| Compound | Symmetry | Case | Theory | Remark | Surface energy [J/m2] | measured |
|---|---|---|---|---|---|---|
| CaPdAgZn | #160 | (11-20) slab, 6.6 Å film | hybrid DFT (HSE06) | doubtful: it includes the strain energy of another functional's geometry | 0.87 | - |
| BaPt2Al2 | #129 | (100) slab, 11.1 Å film | r2SCAN+SOC | - | 0.89 | - |
| CaMg4Au2 | P42/mnm | (001) surface, 8.9 Å film | vdW-DF-cx | doubtful: it includes the strain energy of another functional's geometry | 1.15 | - |
| RbSb | #14 | (010) slab, 7.2 Å film | DFT (r2SCAN) | - | 0.29 | - |
| RuTlF6 | #166 | (11-20) slab, 7.7 Å film | SevenNet-0 (machine-learned potential) | - | 0.07 | - |
| ZnTe (zinc telluride) | #181 | (11-20) slab, 5.0 Å film | hybrid DFT (HSE06) | - | 0.34 | ZnTe (F-43m): surface energy = 0.56 J/m² ((110) face, fracture energy, fracture experiments) |
| LaPdCuSn2 | #11 | (010) slab, 13.4 Å film | PET-OMat-S (machine-learned potential) | - | 0.86 | - |
| CsRb4Br5 | #139 | (001) slab, 17.3 Å film | DFT (r2SCAN) | - | 0.12 | - |
| Ca4PdIn | #15 | (001) slab, 8.4 Å film | hybrid DFT (HSE06) | doubtful: it includes the strain energy of another functional's geometry | 0.65 | - |
| Mn2Fe4Ni | #166 | (11-20) slab, 4.8 Å film | DFT (PBEsol) | doubtful | 3.15 | - |
| Ta5Ru6Cu | #71 | (001) slab, 13.1 Å film | vdW-DF2 | doubtful: it includes the strain energy of another functional's geometry | 1.81 | - |
| Sc2PBi | R-3m | (11-20) surface, 7.6 Å film | PET-OMAD-S (machine-learned potential) | - | 1.22 | - |
| RhBi2 | #14 | (010) slab, 10.2 Å film | MACE-MPA-0 (machine-learned potential) | - | 0.62 | - |
| Cu2HgSiSeTe3 | #8 | (010) slab, 12.8 Å film | DFT (PBEsol) | doubtful: the cells may differ in a second way, such as a distortion that only some of them made, so their differences needn't come from the stated change | 0.47 | - |
| PbBiO2F | #11 | (100) slab, 12.3 Å film | DFT (PBEsol) | - | 0.31 | - |
| NiAgAl3 | #160 | (11-20) slab, 8.5 Å film | DFT (LDA) | doubtful: it includes the strain energy of another functional's geometry | 1.34 | - |